Simulation summary

When Ni₄YB (P6/mmm) (cell and coordinates from the r²SCAN meta-GGA) is calculated with LAK + Boltzmann transport with a constant mean free path (remark: not checked against measurements), the [ρ(B) − ρ(0)]/ρ(0) (orbital, B ⊥ J, mean of three axes, Bλ = 100 T nm) is 2.9 %, the [ρ(B) − ρ(0)]/ρ(0) (orbital, B ⊥ J, mean of three axes, Bλ = 1000 T nm) is 54 %, the orbital Δρ∥/ρ0 averaged over three axes at Bℓ = 100 T·nm is 1.6 % and the orbital Δρ∥/ρ0 averaged over three axes at Bℓ = 1000 T·nm is 26 %.